Computed values

Within DFT (PBEsol), Mg$_2$Ga$_6$N [Fm-3m] is found to have a mass density of 5.079 g/cm3, a mean nearest-neighbour distance of 2.371 angstrom, a unit cell dimension a of 8.568 angstrom and an average first-shell bond length around the Ga site of 2.183 angstrom.
Experimentally, LaSb (Fm-3m) has a = 6.49 Å (rock salt). Within DFT (PBEsol), rock salt LaSb [Fm-3m] is found to have a mass density of 6.443 g/cm3, a mean nearest-neighbour distance of 3.227 angstrom, a unit cell dimension a of 6.453 angstrom and a minimum La–neighbor distance d$_{min}$ of 3.227 angstrom.